DFT results

Formula, Symmetry, System, Functional, Remark, Result
clean RuAl(110), -, "Si atom (bonded to 4 I, and to Al of the surface) of intact adsorbed SiI4, coverage 1.00 per nm²", r2SCAN ΔSCF on r2SCAN+rVV10 geometries, "its lab check passed, but had no case like this; at best metastable, as a reacted form is lower", Si 2p3/2 XPS peak position on a Fermi-referenced binding-energy scale calibrated with one measured line 100.39 eV
SiH3I(ads) → SiH2I(ads) + H(ads) on Si-terminated IrSi(011) (axes b < a < c), -, -, harmonic transition-state theory on rev-vdW-DF2, this method missed its lab check on barriers; the saddle has no imaginary mode on a rigid slab; it probably has a faster way to split; the saddle is mainly another motion than the bond's breaking, "log10 kf(200 °C) in s⁻¹ 12.2; log10 kf(300 °C) in s⁻¹ 12.2; log10 kf(400 °C) in s⁻¹ 12.2; log10 kb (s⁻¹ per site, unit coverages) at 300 °C -1.9; log10 of the probability of reaction per surface impingement from the gas at 300 °C 0.0"
alpha-quartz SiO2, "P3_221, #154", "(Ga_Si–N_O) defect complex, charge -1, spin 1/2, about C1 symmetry, nucleus: N with 1 Si at 1.69 Å and 1 Ga at 1.87 Å, part of the defect and with the most spin", DD-PBE0 on HSE06 geometries, -, isotropic ¹⁴N hfcc 26.3 MHz; ¹⁴N dipolar HFCC A_dip (A∥ = A_iso + 2A_dip) 40.2 MHz; ¹⁴N NQCC 5.70 MHz; ∫(ρ↑ − ρ↓) dV over the atom's Voronoi cell 0.920 electrons
WCl6(g) → W(s) + 3 Cl2(g), -, -, RPBE//rev-vdW-DF2, "this method missed its lab check, putting depositions too far uphill", reaction energy from total electronic energies 6.18 eV; Gibbs free energy of reaction at 200 °C and 1 bar partial pressure of each gas 4.75 eV; Gibbs free energy of reaction at 300 °C and 1 bar partial pressure of each gas 4.47 eV; Gibbs free energy of reaction at 400 °C and 1 bar partial pressure of each gas 4.19 eV
two-atom system of uncharged Si and Ca in free space, -, "lowest electronic state found, relative to the separate atoms", scalar-relativistic Hartree-Fock, not checked against measurements, pair interaction energy at an interatomic distance of 1 Å 84.84 eV; pair interaction energy at an interatomic distance of 1.1 Å 56.27 eV; pair interaction energy at an interatomic distance of 1.2 Å 37.79 eV; pair interaction energy at an interatomic distance of 1.3 Å 25.95 eV; pair interaction energy at an interatomic distance of 1.4 Å 18.33 eV; pair interaction energy at an interatomic distance of 1.5 Å 13.37 eV
second transition state in the aqueous cleavage of the Ge-N bond of Ge(OH)3-NH2 (a cluster model of the oxidised surface of a nitride of Ge) by water, -, "3 further explicit waters, in pure water, associative path; at this point: Ge-N breaks", ωB97M-V/SMD//B3LYP-D4, -, Ge–N(leaving group) Wiberg bond index 0.08; IAO partial charge of the central Ge 1.76 e; IAO partial charge of the leaving nitrogen atom -0.86 e
"freestanding HfO2 membrane with (101) faces and 5 cation layers, derived from the tetragonal P42/nmc polymorph", -, "indexed on a 3.6 × 3.6 × 5.2 Å cell, with 1 × (O replaced by 2 Cl) on each face per 45 Å² cell", r2SCAN+rVV10, not checked against measurements, "separation of cation layers 1 and 2 (layer 1 outermost, mean of the two faces) 2.939 Å; separation of cation layers 2 and 3 (layer 1 outermost, mean of the two faces) 2.936 Å"
H/Si(110) (H-capped everywhere but the reacting site), -, "band of the scissor of AsH2 bonded to Si (one mode per cell) at the reacting site after the step AsH3(g) → AsH2* + H* (at two bonded surface atoms (bare Si and bare Si)), 1.3 nm² cell", rev-vdW-DF2, not checked against measurements; the product may have lower forms, IR intensity per cell with the field normal to the surface 0.0 km/mol
gaseous B(allyl)Cl, -, name: (allyl)chloroboron, ωB97M-V//ωB97X-D3(BJ), not checked against measurements, IP_ad 7.15 eV
Al/Ni-terminated NiAl(110) with additional Al adatoms on top, -, 0.94 nm² cell, rev-vdW-DF2, not checked against measurements; lies above a mixture of thinner and denser layers in rev-vdW-DF2, mean energy of formation per adsorbate from Al(s) at 4.3 per nm² -0.07 eV; mean energy of formation per adsorbate from Al(s) at 6.4 per nm² -0.15 eV; mean energy of formation per adsorbate from Al(s) at 8.5 per nm² -0.22 eV; mean energy of formation per adsorbate from Al(s) at 10.7 per nm² -0.26 eV
O2_S substitutional complex in monolayer 1T-SnS2 without substrate, -, -, rev-vdW-DF2, "a lower bound, as the guest's own compounds aren't counted; not checked against measurements", "formation energy of the neutral defect under Sn-rich conditions, with μ_O referenced to O2 gas -3.07 eV; formation energy of the neutral defect under S-rich conditions, with μ_O referenced to O2 gas -2.52 eV"
anatase TiO2 co-doped with 2 Ga and 1 Mo on Ti sites per 8 formula units, -, "lowest arrangement found, stress-free, space group Cm, the ideal anatase cell's axes a ≤ b, single domain at 0 K and fixed strain", LDA, the same calculation in r2SCAN+rVV10 missed its lab check, "effective k value along b over ±1 MV/cm 36.8; polarization change ΔP along b under a field of 1 MV/cm applied in the stiffer sense 3.15 μC/cm²; stored energy density ∫E dP from 0 to 1 MV/cm along b, on the stiffer side of the P–E curve 1.57 J/cm³; P(1 MV/cm) − P(0) along the softer sense of b 3.19 μC/cm²; b-axis energy storage density (ESD) at 1 MV/cm in the softer sense 1.59 J/cm³"
SiCl3N(CH3)2 on a ScSi(010) surface terminated by both Sc and Si atoms (indexed with c < a < b), -, -, optB88-vdW//rev-vdW-DF2, "the same calculation in rev-vdW-DF2 missed its lab check; some starts fell apart, so it may be short-lived", "binding energy to the surface (negative if bound) -1.13 eV; E_form relative to CH4, NH3, SiH4, HCl and H2 gases -2.35 eV"
C on Si's site near the interface of SiO2 on Si(001), -, 3.8 Å into the Si from interface 1, TASK, one site in one model; shallow levels aren't counted, q for all EF within the Si band gap 0.00 e
m-ZrO2, -, "N_i defect, charge 0, spin 1/2, about C1 symmetry, nucleus: Zr with 7 O at 2.10 to 2.32 Å and 1 N at 2.20 Å, 2.2 Å from the atom with the most spin", PBEsol on HSE06 geometries, this charge is never the stable one, CQ(⁹¹Zr) 16.4 MHz; ∫(ρ↑ − ρ↓) dV over the atom's Voronoi cell 0.001 electrons
surface reaction CH3O_ads → CH3_ads + O_ads on single-crystal Ru(10-15), -, -, r2SCAN+rVV10//rev-vdW-DF2, the same calculation in rev-vdW-DF2 missed its lab check, barrier height from the adsorbed reactant to the transition state 1.49 eV
cubic Mo3Si(111) surface, "Pm-3n, #223", outer planes as cut: Si/Mo3/Si/Mo3 at depths of 0.0/0.7/1.4/2.1 Å, r2SCAN+rVV10//rev-vdW-DF2, not checked against measurements, vacuum work function 4.4 eV
first transition state in the aqueous cleavage of the Si-O bond of Si(CH3)3-OSiH3 (a cluster model of a low-k organosilicate) by OH⁻, -, "3 further explicit waters, etchant at 1 mol/L, associative path; at this point: Si-O forms", B3LYP-D4/C-PCM, -, "Si–O distance to the leaving group 1.751 Å; imaginary frequency (absolute value) 112 1/cm; r(Si–O, forming) 2.422 Å; ∠(incoming group···central atom–leaving group) 180 degrees"
AlMe3 adsorbed on bare monoclinic WO3(001), -, "coverage 0.92 per nm², intact", rev-vdW-DF2//r2SCAN+rVV10, "not checked against measurements; the gap nearly closes, so it's sensitive to the cell and method; at best metastable, as a reacted form is lower in r2SCAN+rVV10", adsorption energy with respect to half a free trimethylaluminum dimer -0.58 eV
adsorbed HCl on unpassivated Ge(100) with a p(2×2) buckled-dimer reconstruction, -, "coverage 0.78 per nm², intact", r2SCAN+rVV10, "this method missed its lab check; at best metastable, as a reacted form is lower in r2SCAN+rVV10", ΔE_ads (negative means binding) -0.41 eV
two-atom system of uncharged Ti and Kr in free space, -, "lowest electronic state found, head-on collision, by centre-of-mass energy", scalar-relativistic CCSD(T), not checked against measurements, minimum interatomic separation R_min in a collision at 1 eV 2.389 Å; minimum interatomic separation R_min in a collision at 3 eV 2.031 Å; minimum interatomic separation R_min in a collision at 10 eV 1.694 Å; minimum interatomic separation R_min in a collision at 30 eV 1.390 Å; minimum interatomic separation R_min in a collision at 100 eV 1.069 Å; minimum interatomic separation R_min in a collision at 300 eV 0.809 Å
"In-Ga-Zn oxide (amorphous, 2:3:1 metal atomic ratio)", -, "Ga atom (neighbours O at 1.82, 1.86, 1.86 and 1.86 Å; nearest metal In at 3.04 Å; 4.83 Å from the defect) at an O vacancy (charge +1; the missing O was bonded to 1 In, 2 Ga and 1 Zn; nearest metals Ga at 1.8 Å, Ga at 2.3 Å, In at 2.3 Å, Zn at 2.8 Å and Ga at 3.4 Å)", HSE06 on r2SCAN geometries, not checked against measurements; a learned potential made the glass; this method's Ga and In couplings were 30 to 70% too small in two measured radicals; the isotropic part lacks core polarization; this form is never the stable one in HSE06, ⁶⁹Ga isotropic HFC constant 41.3 MHz; smallest-magnitude ⁶⁹Ga A-tensor principal value 38.9 MHz; ⁶⁹Ga hyperfine principal value (intermediate in magnitude) 39.4 MHz; principal ⁶⁹Ga HFCC (largest in magnitude) 45.7 MHz
amorphous Al2O3 with an amorphous HfO2 overlayer, -, Hf atom (bonded to 6 O at 1.98 to 2.65 Å and 1 Al at 2.90 Å; 1.8 Å from the defect's centre; 0.3 Å into the amorphous HfO2 from the interface) at an O vacancy (charge 0; 0.5 Å into the amorphous Al2O3 from the interface) in a stack, PBEsol ΔSCF on HSE06 geometries, atoms' shifts narrowly missed their lab check; one small model of the interface; the frozen core made Hf's shifts 21% too large in test molecules, Hf 4f core-level shift relative to the same atom in the defect-free structure -0.46 eV; initial-state component of the Hf 4f CLS vs. the same atom in the defect-free cell -0.17 eV; contribution of final-state screening to the hafnium 4f XPS shift compared with the same atom without the defect -0.29 eV
amorphous oxide of In and Ga in the atomic ratio 1:5, -, "O atom (bonded to 3 Ga at 1.85 to 1.97 Å), defect-free, quenched sample 2", r2SCAN with semicore states, such values missed their lab check; a learned potential made the glass, nuclear quadrupole coupling constant C_Q of ¹⁷O 7.42 MHz